First-principles data

At the HSE06-D3(BJ) on r2SCAN+rVV10 geometries level, a single Br atom on a freestanding 1H-MoS₂ monolayer with one S vacancy in the top surface (remark: r2SCAN+rVV10 missed the one such barrier measured; bonds of the sheet break open; partly strain, at r2SCAN+rVV10's lattice constant) shows an energy relative to the free atom (at the transition state for passing through) of 5.00 eV, an energy relative to ½ Br2 (at the transition state for passing through) of 6.15 eV and an energy relative to an adatom on the pristine sheet (at the transition state for passing through) of 5.74 eV.
According to rev-vdW-DF2 on r2SCAN+rVV10 geometries, a single B atom on a freestanding 1H-WS₂ monolayer with one S vacancy in the top surface (remark: r2SCAN+rVV10 missed the one such barrier measured; bonds of the sheet break open; partly strain, at r2SCAN+rVV10's lattice constant) has an energy relative to the free atom (at the transition state for passing through) of -2.16 eV and an energy relative to an adatom on the pristine sheet (at the transition state for passing through) of -0.12 eV.
According to r2SCAN+rVV10, a lone B atom on free-standing 2D h-BN with a 6-atom ring vacancy, the pore rim of 6 atoms each carrying one H (remark: r2SCAN+rVV10 missed the one such barrier measured; bonds of the sheet break open; changing places with one of the sheet's atoms may be far easier) has an energy relative to the free atom (at the transition state for passing through) of -0.12 eV and an energy relative to an adatom on the pristine sheet (at the transition state for passing through) of 0.52 eV.